{"formula": "otherwise clean Si0.5Ge0.5(001)-(2×1) coherently strained to Si (−2.0% strain)", "case": "reaction PH* → P* + H* (decomposition of an adsorbed fragment; the group's H moves to a surface Si atom that is two bonds from its site) bridging the two atoms of one dimer (Si and Si), surface supercell of 2.36 nm²", "xc": "r2SCAN+rVV10", "remark": "one random arrangement of the alloy; the path was followed in a higher electronic state", "d(H-Si) of the new bond, product [angstrom]": 1.49}
{"formula": "otherwise adsorbate-free Si(001)-(2×1)", "case": "reaction Si2H5* → SiH(SiH3)* + H* (decomposition of an adsorbed fragment; the group's H moves to a surface Si atom that is two bonds from its site, and its Si atom bonds to a surface Si atom that is two bonds from its site) at the two atoms of one dimer (Si-Si2H5 and Si-H), surface supercell of 2.36 nm²", "xc": "r2SCAN+rVV10", "remark": "a bare dimer is flat rather than buckled in some state; other bonds change too", "d(H-Si) of the new bond, product [angstrom]": 1.49, "new Si-Si bond length in the product [angstrom]": 2.42}
{"formula": "amorphous SiO2 with 4.1 OH/nm²", "case": "reaction C2H5O* + H2 → EtOH + H* at a full inhibitor layer of ethanol (bound by EtOH + OH* → C2H5O* + H2O; 3.4 per nm²), supercell area of 1.45 nm²", "xc": "r2SCAN+rVV10", "remark": "one patch of a glass that a learned potential made; the slab has a lower form", "d(H–Si) of the new bond in the product [angstrom]": 1.47}
{"formula": "otherwise clean Si(001)-2×1 with one C atom substituted at the nearest equivalent top-layer site that is not bonded to the site", "case": "reaction SiH2* → SiH* + H* (decomposition of an adsorbed fragment; the group's H moves to a surface Si atom that is two bonds from its site) bridging the two atoms of one dimer (Si and Si), surface supercell of 2.36 nm²", "xc": "r2SCAN+rVV10", "remark": "the path was followed in a higher electronic state", "d(H-Si) of the new bond, product [angstrom]": 1.49}
{"formula": "otherwise clean (2×1)-Si(001) with a lone P atom right below the active site", "case": "reaction BH2* → BH* + H* (decomposition of an adsorbed fragment; the group's H moves to a surface Si atom that is three or more bonds from its site, and its B atom bonds to a surface Si atom that is two bonds from its site) at the two atoms of one dimer (Si-BH2 and Si-H), surface supercell of 2.36 nm²", "xc": "r2SCAN+rVV10", "remark": "the surface rearranged as it relaxed", "d(H-Si) of the new bond, product [angstrom]": 1.49, "d(B-Si) of the new bond, product [angstrom]": 2.06}
{"formula": "pristine Si–Co–Si trilayer-terminated CoSi2(111)", "case": "reaction H2 → H* + H*, supercell area of 1.10 nm²", "xc": "r2SCAN+rVV10", "length of the new H-Si bond in the product (shorter of two) [Å]": 1.68, "length of the new H-Si bond in the product (longer of two) [Å]": 1.68}
{"formula": "amorphous Si3N4 with 4.3 NH2 and 4.3 NH per nm²", "case": "reaction C2H3O2* + H2 → AcOH + H* at a full inhibitor layer of acetic acid (bound by AcOH + NH2* → C2H3O2* + NH3; 4.3 per nm²), 1.16 nm² cell", "xc": "r2SCAN+rVV10", "remark": "its edge-sharing tetrahedra may be unusually reactive; one patch of a glass that a learned potential made; the slab has a lower form", "d(H–Si) of the new bond in the product [angstrom]": 1.47}
{"formula": "strained Si0.75Ge0.25(001)-(2×1):Cl, lattice-matched in plane to Si (strain −1.0%)", "case": "reaction H2(g) + Cl* → H* + HCl(g) (exchange with a surface group; the two bonds swap partners) at a surface Si atom, surface supercell of 2.36 nm²", "xc": "r2SCAN+rVV10", "remark": "one random arrangement of the alloy", "d(H-Si) of the new bond, product [angstrom]": 1.49}